{"formula": "O2SnZn", "sg": "Pm", "xc": "PBE", "average nearest-neighbor distance at the 4-coordinate Zn site [Å]": 2.060}
{"formula": "BaO6Sr2Zn3", "sg": "C2", "xc": "LDA", "average nearest-neighbor distance at the 4-coordinate Zn site [Å]": 1.930}